DFT results

KCu2NbS4 [Ama2] was studied in r²SCAN, where its vibrational free energy (50 K) equals 36 meV/atom, its vibrational free energy (100 K) equals 31 meV/atom, its vibrational free energy (200 K) equals 11 meV/atom, its vibrational free energy (298 K) equals -19 meV/atom, its vibrational free energy (600 K) equals -153 meV/atom and its vibrational free energy (1000 K) equals -390 meV/atom.
BaPdV2O8 [P-3] (at a temperature of 300 K) was studied in r²SCAN, where its frequency below which heat is carried (50%) equals 54 cm-1 and its frequency below which heat is carried (90%) equals 360 cm-1.
Within r2SCAN+SOC, electrons in WSeS [P-3m1] (remark: The undoped crystal's own electrons and holes change the coefficient by 10 μV/K or more up to 10¹⁹ per cm³ at 900 K, and the second set's often at heavier doping and lower temperature too. Those values hang on the gap, and on giving electrons and holes the same relaxation time. r2SCAN usually makes a gap too narrow. HSE06 gives these bands a gap of 0.96 eV) is found to have a Seebeck coefficient at 300 K (doping 1e+18 per cm³) of -503 μV/K, a Seebeck coefficient at 300 K (doping 1e+19 per cm³) of -305 μV/K, a Seebeck coefficient at 300 K (doping 1e+20 per cm³) of -115 μV/K and a Seebeck coefficient at 300 K (doping 1e+21 per cm³) of -40 μV/K.
AlP [P42/mnm] (at a temperature of 600 K) was studied in r²SCAN, where its median free path (heat carriers) equals 57 nm, its median speed (heat carriers) equals 4.0 km/s and its median lifetime (heat carriers) equals 13 ps.